DFT results

According to PET-OMat-S (machine-learned potential), trigonal K2ThSb2 (P-3m1) has an elastic stiffness coefficient c44 of 13.37 GPa, a polycrystalline Poisson's ratio ν (Hill average) of 0.225, a longitudinal sound speed in the polycrystalline material of 2.605 km s⁻¹, a shear sound speed (polycrystalline) of 1.553 km s⁻¹ and a Debye temperature from elastic constants of 151.0 K.